First-principles data

With DFT (PBE), we obtain for $\mathrm{V_{Tl}}$ (q = 0) in As$_2$S$_6$SnTl$_2$ (space group P$\bar{3}$) (33-atom cell) a net spin moment of the cell of 0.998 μB and a largest spin moment on one atom of 0.053 μB.
Calculations on H substituting for O (site 4 of 5) in SiO2 (space group C2) (1 in 16) with LAK yield a net spin moment of the cell of 1 μB and a largest spin moment on one atom of 0.215 μB.
With DFT (PBEsol), we obtain for BrCl$_7$Li$_2$MnNa$_4$ (space group Pmm2) (far pair) a net spin moment of the cell of 9.999 μB and a largest spin moment on one atom of 4.445 μB.
Calculations on $\mathrm{C_{N}}$ (site 3 of 3) in N$_3$Sc$_2$Y (space group P$\bar{3}$m1) (5.56% C) with DFT (PBE) (remark: doubtful) yield a net spin moment of the cell of 0.175 μB and a largest spin moment on one atom of 0.054 μB.